First-principles data

Ti2SiN in R-3m; PBEsol; lowest ω_opt(Γ) (< 0 if imaginary): 179.8 cm^-1
Hf2RuNiBi2 in I-42d; LC-ωPBE; lowest ω_opt(Γ) (< 0 if imaginary): 76.84 cm^-1
AgPdSn in No. 216; PBEsol; lowest ω_opt(Γ) (< 0 if imaginary): 126.3 cm^-1
XeF2 in No. 139, pressure: 8 GPa; rVV10; lowest ω_opt(Γ) (< 0 if imaginary): 193.4 cm^-1
Li2SiSeO6 in No. 146; PBE0+SOC; lowest ω_opt(Γ) (< 0 if imaginary): 273.3 cm^-1
Gd4PtHg2Ga in No. 47; PBEsol; lowest ω_opt(Γ) (< 0 if imaginary): 14.02 cm^-1
K5AuP2 in No. 166; PBEsol; lowest ω_opt(Γ) (< 0 if imaginary): 50.95 cm^-1
AuTl in No. 62; HISS (remark: doubtful: it relaxed to a cell whose proportions differ from the given one's by over 8%); lowest ω_opt(Γ) (< 0 if imaginary): 22.86 cm^-1
ReFeCoGe in No. 216; HISS; lowest ω_opt(Γ) (< 0 if imaginary): 126.5 cm^-1
ordered CdS0.8Te0.2 in No. 82; SevenNet-0 (machine-learned potential); lowest ω_opt(Γ) (< 0 if imaginary): 41.76 cm^-1
thiourea (CH4N2S) in No. 62, pressure: 4.5 GPa; rVV10; lowest ω_opt(Γ) (< 0 if imaginary): 35.69 cm^-1
delta-TiH2 in No. 225, [110] axis strained by +2%, remaining dimensions unchanged; r2SCAN; lowest ω_opt(Γ) (< 0 if imaginary): 1034 cm^-1